Calculated properties

Within r2SCAN, La3Sn2Si (space group Cmcm) is found to have a mass per unit volume of 6.24 g/cc, an energy relative to competing phases of 42 meV per atom, an atomization energy per atom of 4.67 eV per atom and a DOS at E_F of 0.63 per eV per atom.

Within r2SCAN+rVV10, Ho5O5BrCl4 (space group P4/ncc) is found to have a mass per unit volume of 6.35 g/cc and an energy relative to competing phases of 41 meV per atom.